Calculated properties

The (110) surface of ScHfCuGa [F-43m] (4.6 Å film) was studied in DFT (PBEsol), where its density of states within about 0.2 eV of the Fermi energy equals 1.421 states/eV per atom and its maximum local spin moment equals 0.000 μ_B. The (1 1 0) surface plane of tetragonal FeRh2Al3 [P4/mmm] (4.1 Å film) was studied in PBEsol+SOC, where its density of states within about 0.2 eV of the Fermi energy equals 0.531 states/eV per atom, its maximum local spin moment equals 2.223 μ_B and its highest atom-resolved orbital moment mL in absolute value equals 0.056 μ_B. The (10-10) surface of MgLaAu2Zn2 [P-3m1] (7.8 Å film) was studied in AM05, where its workfunction equals 3.22 eV. Within SOGGA, Ti substituting for Hf in HfTaN2 [P-3m1] (1 in 9) is found to have a substitution energy E_sub of -0.24 eV.